Computed values

When the reaction O-[C4H12NSi]* + Ru(acac)3 → O-Ru(acac)2* + [C4H12NSi]acac (Ru(acac)3 = tris(acetylacetonato)ruthenium) at a full inhibitor layer of bis(dimethylamino)dimethylsilane (bound by SiMe2(NMe2)2 + H* → SiC4H12N* + C2H7N; 0.7 per nm²) on methylated amorphous SiO2 (a model of SiOCH), with 2.8 Si-CH3 and 1.4 OH per nm² (1.45 nm² cell) is calculated with rev-vdW-DF2//r2SCAN+rVV10 (remark: not checked against measurements; a higher saddle may lie on the way; one patch of a glass that a learned potential made; the slab may have a lower form), the TS energy relative to separated reactants is 2.72 eV.